{"formula": "B2Ti", "sg": "P6/mmm", "case": "O at a vacancy trap on the B sublattice", "xc": "RPBE on rescaled r2SCAN geometries", "remark": "not checked against measurements", "log10 of the vacancy concentration per host atom required to trap 50% of the O at 100 °C": -43.8, "log10 of the vacancy concentration per host atom required to trap 50% of the O at 400 °C": -24.6, "log10 of the vacancy concentration per host atom required to trap 50% of the O at 800 °C": -15.7}
{"formula": "RhSi", "sg": "Pnma", "case": "O at a vacancy trap on the Rh sublattice", "xc": "r2SCAN", "remark": "not checked against measurements", "log10 of the vacancy concentration per host atom required to trap 50% of the O at 100 °C": -39.8, "log10 of the vacancy concentration per host atom required to trap 50% of the O at 400 °C": -22.1, "log10 of the vacancy concentration per host atom required to trap 50% of the O at 800 °C": -13.9}
{"formula": "NTa", "sg": "P-62m", "case": "O at a vacancy trap on the N sublattice", "xc": "PBEsol on rescaled r2SCAN geometries", "remark": "not checked against measurements", "log10 of the vacancy concentration per host atom required to trap 50% of the O at 100 °C": -26.7, "log10 of the vacancy concentration per host atom required to trap 50% of the O at 400 °C": -15.1, "log10 of the vacancy concentration per host atom required to trap 50% of the O at 800 °C": -9.7}